DFT results

Calculations on the gas-phase reaction Ca(C5Me5)2 → Ca(C5Me5) + C5Me5 with PBE0-D3(BJ) yield a shortest Ca-C distance to the leaving ligand in the reactant of 2.589 Å, a longest Ca-C distance to the leaving ligand in the reactant of 2.592 Å, a total Wiberg-Mayer bond order to the leaving ligand of 0.34, a Bader charge on the leaving ligand in the reactant of -0.73 e and an electronic dissociation energy to unrelaxed fragments of 368 kJ/mol.